Simulation summary

Compound	Symmetry	System	Functional	¹⁴N isotropic hyperfine coupling constant [MHz]	b(¹⁴N) in A∥ = a + 2b [MHz]	CQ(¹⁴N) [MHz]	Electric field gradient asymmetry parameter	net unpaired spin inside the atomic Voronoi polyhedron [electrons]	s contribution to the site's PAW-sphere spin magnetisation [electrons]
wurtzite GaN	P63mc	Ga on N's site, charge 0, spin 1, about C3v symmetry, nucleus: N with 4 Ga at 1.93 to 1.97 Å, 3.25 Å from the atom with the most spin, mean of 6 alike	HSE06 hybrid DFT	10.4	1.82	0.39	0.60	0.074	0.008